Simulation summary

Formula & Case & Theory & Remark & Result \\
\hline
hydrogen interstitial (H_i) in amorphous In-Ge oxide with In:Ge = 5:1 & Fermi level at the conduction band minimum, against ½H2 & DD-PBE0 & a learned potential made the glass; not checked against measurements; some of its traps are shallow in r2SCAN, and may ionise in a larger cell & σ of the defect formation energy E^f over all sampled sites for q = -1 0.39 eV \\
chlorine interstitial (Cl_i) in amorphous In-Zn oxide with In:Zn = 1:5 & Fermi level at the conduction band minimum, against ½Cl2 & HISS & a learned potential made the glass; not checked against measurements & σ of the defect formation energy E^f over all sampled sites for q = -1 0.41 eV \\
oxygen interstitial (O_i) in amorphous In-Zn oxide with In:Zn = 1:2 & Fermi level at the conduction band minimum, against ½O2 & HSE & a learned potential made the glass; not checked against measurements, and a related check on crystals missed & σ of the defect formation energy E^f over all sampled sites for q = -2 0.38 eV \\
Cl interstitial in 1:1:2 (In:Ga:Zn) amorphous In-Ga-Zn oxide & Fermi level at the conduction band minimum, against ½Cl2 & HSE06 (relaxed in HSE06) & a learned potential made the glass; not checked against measurements & σ of the defect formation energy E^f over all sampled sites for q = -1 0.38 eV \\